Calculated properties

[r²SCAN] a-InGaZnO4 at a low density of 4.75 g/cm³, Ga atom (bonded to 4 O at 1.82 to 1.87 Å) (the higher in coupling of 2 such), defect-free, quenched sample 3 (remark: such values missed their lab check; a learned potential made the glass): quadrupole coupling C_Q of ⁷¹Ga = 9.6 MHz, field-gradient asymmetry η = 0.73